Formula, Symmetry, Case, Theory, Result
Co₃CuNi₄, Cm, -3% (001) biaxial strain, MACE-MPA-0 (machine-learned potential), cell volume per atom 11 A^3/atom
Mg₂SnGeO₆, C2/m, -, MACE-MPA-0 (machine-learned potential), E_form -2.1 eV atom⁻¹
Cu₂HgSnS₄, C2, -, r²SCAN, cell volume per atom 21 A^3/atom
Ba2SrCaSe3S, C2/m, C2/m order with 42% unlike pairs, optB88-vdW, calculated E_gap 1.9 eV